r2SCAN+D3(BJ) run on TaW2Mo4 (110) surface (I4mm), 11.1 Å slab (remark: doubtful: it includes the strain energy of another functional's geometry) finished: surface energy = 3.7 J/m²
r²SCAN run on Pb3SnSSe3 (Pmm2), P_Se (site 2 of 3), substituted fraction x = 1/12 finished: mean distance from the doped site to its 6 nearest neighbours = 2.915 Å
PBEsol run on Ta8Co (110) surface (I4/mmm), 6.8 Å slab finished: density of states within about 0.2 eV of the Fermi level = 1.146 states/eV per atom
PBEsol run on La2Y6AgAu3 (I4mm) finished: transverse speed of sound in a polycrystal = 1.854 km/s, elastic Debye temperature = 207.6 K
TPSS run on Ga3Al2P5 (100) surface (Imm2), 7.7 Å slab finished: electron affinity = 4.1 eV
r²SCAN run on YPt2Cu2 (100) surface (I4/mmm), 7.5 Å slab finished: surface energy = 1.6 J/m²
HSE06+D3(BJ) run on HgS (Pnma) (remark: doubtful) finished: mean electron effective mass = 0.34 electron masses [measured: HgS (sphalerite, F-43m): electron mass 0.045 m_e]
HSE06 run on Sr4Hf3ZrO12 (P-1) finished: lattice constant a = 5.767 Å, lattice constant b = 5.807 Å, lattice constant c = 8.171 Å
rev-vdW-DF2 run on CuAg3Br2Cl6 (Cm) finished: density of states within about 0.4 eV of the Fermi level = 0.630 states/eV per atom
vdW-DF2 run on LaHBr2 (P63/mmc), nanosheet, 3-layer finished: ionization potential = 7.3 eV
PBEsol run on HfMnAu4 (101) surface (P4/mmm), 9.6 Å slab finished: calculated band gap = 0.0 eV
r²SCAN run on Pb3SnS3Se (R3m), neutral Pb_Se, supercell of 32 atoms (remark: doubtful: the moment doesn't fit the electron count, so bands are partly filled on this k-mesh) finished: net spin moment of the cell = 1.778 μB, largest spin moment on one atom = 0.475 μB
HSE06 run on Mo3Rh5 (Amm2), Ta substituting for Mo (site 3 of 3), 1 in 12 finished: substitution energy = -1.2 eV
PBEsol run on HfGeO4 (P4/nbm) (remark: doubtful) finished: mean electron effective mass = 0.66 electron masses
r²SCAN run on TaWSi4 (110) surface (P4/mmm), 4.6 Å slab finished: density of states within about 0.2 eV of the Fermi level = 0.615 states/eV per atom
HSE06 run on BaPd3Ge (Imma), Ag_Pd (site 2 of 2), substituted fraction x = 1/18 finished: density of states within about 0.4 eV of the Fermi level = 0.353 states/eV per atom
PBEsol run on Ba2SrIn (P4/mmm), Eu_Sr, substituted fraction x = 1/8 finished: substitution energy = 0.3 eV
HSE06 run on RhPtNiAl3 (P4mm), neutral Al_Pt, vs. pure elements, 24 atoms/cell (remark: doubtful: it includes the strain energy of another functional's geometry) finished: formation energy = 2.2 eV
r²SCAN run on Si9C (I-4), neutral F_i, 30-atom supercell, Si-rich conditions finished: formation energy = -1.6 eV
HISS run on magnesium carbodiimide (MgCN2) (R-3m), (10-10)-oriented surface, 7.5 Å slab finished: calculated smallest direct gap = 1.288 eV
LDA run on MgZnGaAl2 (I4mm) finished: density of states within about 0.4 eV of the Fermi level = 0.234 states/eV per atom
HSE06 run on Sc5Se4S (I4/m), (110) surface, 12.0 Å film (remark: doubtful: it includes the strain energy of another functional's geometry) finished: surface energy = 0.7 J/m²
PET-OMAD-S (machine-learned potential) run on Nb4N5 (I4/m) finished: formation energy = -1.2 eV per atom
LDA run on TaNb4Cu4Si4 (I4/m), neutral Nb vacancy, 26-atom cell finished: density of states within about 0.4 eV of the Fermi level = 0.426 states/eV per atom
PBEsol+DMFT run on CoPt4Ni (110) surface (P4/mmm), 7.7 Å slab finished: largest lasting moment of a d shell in the paramagnet = 1.836 μB, largest instantaneous moment of a d shell = 2.012 μB
HSE06 run on Ca4Se3 (10-11) surface (R-3m), 10.6 Å slab (remark: doubtful: it includes the strain energy of another functional's geometry) finished: surface energy = 0.9 J/m²
MS0 run on NiTa2Se6, Bi_Se (site 2 of 3) in a sheet, substituted fraction x = 1/18 finished: density of states within about 0.4 eV of the Fermi level = 0.245 states/eV per atom
PET-MAD-S 1.6+D3(BJ) (machine-learned potential) run on In5GaP4Sb2 (Cm), Mg_In (site 2 of 5), substituted fraction x = 1/15 finished: substitution energy = -0.1 eV
HSE06 run on KGeNO (100) surface (Pca21), 11.5 Å slab finished: calculated band gap = 3.7 eV
PET-OMat-S (machine-learned potential) run on Mn2CuGe (P4/mmm), neutral Cu_Mn, vs. pure elements, 32 atoms/cell finished: formation energy = 0.3 eV
PET-OMAD-S (machine-learned potential) run on Pd6CuAl2 (100) surface (Fmmm), 8.0 Å slab finished: surface energy = 1.7 J/m²
r²SCAN run on Co2WSi2 (100) surface (I4/mmm), 3.5 Å slab finished: surface energy = 2.3 J/m²